DFT results

DFT-HSE06 predicts that Cl_{O}–La_{Zr} in baddeleyite (ZrO2) (charge -1, spin 1/2, on the O site with 3 Zr at a mean 2.09 Å, about C1 symmetry, nucleus: Cl with 2 Zr at 2.46 to 2.49 Å, 2 O at 2.60 to 2.67 Å and 1 La at 2.78 Å, part of the defect, 2.49 Å from the atom with the most spin) (remark: the isotropic part lacks core polarization; in a test radical the isotropic part was over 25% off the all-electron value) has a Fermi contact term for ³⁵Cl of -2.56 MHz and a b(³⁵Cl) (with A∥ = a + 2b) of -0.38 MHz.